Computed values

Q: What does r²SCAN on HSE06 geometries give for Ti-site Zn in rutile TiO2 (charge -1, spin 1/2, about Cs symmetry, nucleus: Ti with 6 O at 1.85 to 2.09 Å, 2.09 Å from the atom with the most spin) (remark: this charge is never the stable one; in a test radical the isotropic part was over 25% off the all-electron value)?
A: The isotropic HFCC of titanium-47 is 4.50 MHz and the ⁴⁷Ti anisotropic hyperfine coupling b (A∥ = a + 2b) is -0.26 MHz.

Task: estimate the PBEsol on HSE06 geometries result for Ti-site Mn in antiferrodistortive SrTiO3 (charge 0, spin 3/2, about C1 symmetry, nucleus: Ti with 6 O at 1.87 to 2.04 Å, 3.87 Å from the atom with the most spin, mean of 3 alike) (remark: hardly checked against measurements for such a metal; some of the distortion may be the host's own; its structure isn't quite that of the measured centre).
Answer: isotropic HFCC of titanium-47 0.85 MHz and ⁴⁷Ti anisotropic hyperfine coupling b (A∥ = a + 2b) 0.02 MHz